DFT results

Formula & System & Method & Change in the cell's outward dipole (with Bi in the second atomic layer, from the slab with Bi in the ninth atomic layer) [e Å] & Change in the cell's outward dipole (with Bi in the top atomic layer, without that site's H, from the slab with Bi in the ninth atomic layer) [e Å] \\
\hline
biaxially strained H-passivated Si(001)-2×1 (ε = −3.0%) & neutral Bi atom on Si's site, in-plane supercell area of 2.22 nm² & r2SCAN+rVV10 & 0.19 & 0.11 \\